Simulation summary

Within r²SCAN+rVV10, a slab model of the tetragonal HfO2 (101) surface (P42/nmc, free-standing, 6 cation layers) (indexed to lattice parameters 3.6, 3.6 and 5.2 Å, clean slab, each 45 Å² surface cell containing 1 O vacancy and 2 Sc on second-cation-layer Hf sites) (remark: this method missed its lab check; the doped film is only metastable; includes the doped film's leaving its phase with the dopants in the middle) is found to have a segregation energy from the film's middle (negative if favorable) of 0.08 eV per Sc.